{"formula": "C on Si's site near the interface of SiO2 on 4H-SiC(11-20)", "case": "2.1 Å into the amorphous SiO2 from interface 2, at a site bonded to 4 O", "xc": "TASK", "remark": "one site in one model; includes a wider rearrangement of the stack; involves a charge that breaks a bond of the interface's own; the same calculation in HSE06 missed its lab check", "transition level above valence band of 4H-SiC (0/-1) [eV]": 0.27}
{"formula": "interstitial H near the interface of Al2O3 on 4H-SiC(0001)", "case": "0.2 Å into the amorphous Al2O3 from interface 2, the C face, (000-1), of 4H-SiC against Al2O3, bonded to 1 C at charge +1, bonded to 1 C at charge -1", "xc": "DFT-r2SCAN", "remark": "one site in one model; includes a wider rearrangement of the stack; not converged with the cell's size; the same calculation in HSE06 missed its lab check", "transition level above valence band of 4H-SiC (+1/-1) [eV]": 0.05}